1. PF3* adlayer on Ni–Si-terminated NiSi(010) (cell axes b < a < c), in-plane cell area 1.16 nm²: rev-vdW-DF2 work function at an adsorbate density of 3.5 nm⁻² 5.40 eV, mean net charge per adsorbate from Bader analysis, coverage 3.5 per nm² -0.31 e, work function at an adsorbate density of 6.1 nm⁻² 5.36 eV, mean net charge per adsorbate from Bader analysis, coverage 6.1 per nm² -0.20 e
2. bare W(110), full inhibitor layer of methoxytrimethylsilane (bound by SiMe3(OMe) → SiC4H11O* + ½ H2), 1.48 nm² cell, 2.7 molecules per nm²: r2SCAN+rVV10 (remark: a molecule has in effect broken) work function 2.69 eV
3. single Sb atom on free-standing graphene with a six-atom vacancy (one ring removed) whose 6 edge atoms are each terminated by one F, as adsorbed, periodic sheet model with 72 atoms: r2SCAN+rVV10 vacuum level on the atom's side minus Fermi level 4.39 eV
4. pseudomorphic Cu on graphene, overlayer coverage Θ = 1 monolayer: r2SCAN+rVV10 work function 4.74 eV, closest film–substrate contact to C, first film layer 3.30 Å, Bader partial charge per atom in the first layer 0.00 e, top-layer spin magnetic moment per atom (Hirshfeld, absolute value) 0.00 μB, top-layer d-band center, ε_d − E_F -2.09 eV